Calculated properties

formula	space group	case	theory	result
orthorhombic WTa2	Fmmm	-	GGA-PBEsol	lattice constant a 3.223 Å; lattice constant b 4.614 Å; lattice constant c 13.64 Å; density 17.87 g/cm³; mean distance to the nearest neighbour 2.753 Å; shortest distance between two atoms 2.753 Å
tetragonal CuLaOTe	P4/nmm	substitutional Mg impurity at the Cu site, with 25% magnesium	GGA-PBE	lattice constant a 4.207 Å; lattice constant c 9.741 Å; mean distance from the doped site to its 8 nearest neighbours 2.875 Å; change in volume per atom 4.186 %
Mo3Al8	C2/m	-	r²SCAN	lattice constant a 9.171 Å; lattice constant b 3.631 Å; lattice constant c 10.03 Å
tetragonal Fe2YSi2	I4/mmm	substitutional Cu impurity at the Fe site, site fraction 1/10	GGA-PBEsol	lattice constant a 3.905 Å; lattice constant c 9.533 Å; mean distance from the doped site to its 4 nearest neighbours 2.338 Å; change in volume per atom 0.341 %
GaSb	Cmc21	Sn substituting for Sb, under -1% of biaxial strain in the (10-10) plane, 12.5% Sn	GGA-PBEsol	lattice constant a 4.264 Å; lattice constant b 7.506 Å; lattice constant c 7.026 Å; mean distance from the doped site to its 4 nearest neighbours 2.594 Å; change in volume per atom -0.071 %
Ga2Al3As5	Cm	Zn substituting for Ga (site 2 of 2), 1 in 6	r²SCAN	lattice constant a 6.950 Å; lattice constant b 4.016 Å; lattice constant c 16.49 Å; mean distance from the doped site to its 4 nearest neighbours 2.447 Å; change in volume per atom -0.182 %
trigonal TiZrS2Se2	P3m1	-3% biaxial strain in the (0001) plane	PBE+D3(BJ)	lattice constant a 3.456 Å; lattice constant c 11.74 Å
orthorhombic Cu5Mg3	Amm2	-	GGA-PBEsol	lattice constant a 2.874 Å; lattice constant b 11.90 Å; lattice constant c 6.588 Å; density 5.758 g/cm³; mean distance to the nearest neighbour 2.562 Å; shortest distance between two atoms 2.522 Å